Computed values

Calculations on TiGeSi2O8 [P3m1] with rSCAN yield a directionally averaged hole effective mass (harmonic mean) of 1.915 m0.